First-principles data

When tetragonal LiCo2SbSe4 in I-42m, #121 is calculated with WC, the electronic density of states near the Fermi level (within about 0.2 eV) is 0.891 states/eV per atom.

We ran r2SCAN on NiPdSn2 in P21/m and found that its electronic density of states near the Fermi level (within about 0.2 eV) is 0.405 states/eV per atom.

We ran PBEsol on rhombohedral AlB3Sb4 in R3m, #160 and found that its electronic density of states near the Fermi level (within about 0.2 eV) is 0.150 states/eV per atom.

Experiment gives Fe3Pt (Cu3Au type, Pm-3m) an ordered moment of 2.7 μB (for Fe, 4.2 K, atomically ordered). We ran AM05 on cubic Fe3Pt in Pm-3n, #223 (collinear up-up-down state) and found that its electronic density of states near the Fermi level (within about 0.2 eV) is 1.184 states/eV per atom, its DOS spin polarization near EF is -0.11 %, its maximum atom-resolved spin moment is 2.661 μ_B and its energy referenced to the calculation started from parallel spins is 147.6 meV per Fe atom.

When BaSrPt2Al3 in Cm is calculated with SOGGA, the electronic density of states near the Fermi level (within about 0.2 eV) is 0.493 states/eV per atom.

We ran r2SCAN+D4 on trigonal Cu2Ag7 in P-31m, #162 (under 12 GPa pressure) and found that its electronic density of states near the Fermi level (within about 0.2 eV) is 0.216 states/eV per atom.

When rhombohedral RuCo3Ag in R3m, #160 is calculated with r2SCAN, the electronic density of states near the Fermi level (within about 0.2 eV) is 0.807 states/eV per atom, the DOS spin polarization near EF is -29.07 % and the maximum atom-resolved spin moment is 2.019 μ_B.

When cubic Ru6PtPd in Fm-3m, #225 (lattice fixed to that of Fe6PtPd) is calculated with r2SCAN, the electronic density of states near the Fermi level (within about 0.2 eV) is 0.977 states/eV per atom.

When tetragonal Fe7Sn in I4/mmm, #139 (-1% axial strain in the [001] direction) is calculated with r2SCAN, the electronic density of states near the Fermi level (within about 0.2 eV) is 0.502 states/eV per atom, the DOS spin polarization near EF is -31.26 % and the maximum atom-resolved spin moment is 2.681 μ_B.

When VReTe4 in Cm (at 4 GPa) is calculated with rVV10, the electronic density of states near the Fermi level (within about 0.2 eV) is 0.487 states/eV per atom.

When Ni4CuIn in F-43m is calculated with PBEsol, the electronic density of states near the Fermi level (within about 0.2 eV) is 0.956 states/eV per atom, the modulus of rigidity (Hill average) is 59.75 GPa, the VRH Young's modulus is 161.4 GPa, the elastic tensor component C11 is 247.2 GPa, the elastic tensor component C12 is 146.2 GPa and the elastic tensor component C44 is 66.84 GPa.

When W2CoPt2Si4 in P3m1 is calculated with LDA, the electronic density of states near the Fermi level (within about 0.2 eV) is 0.494 states/eV per atom.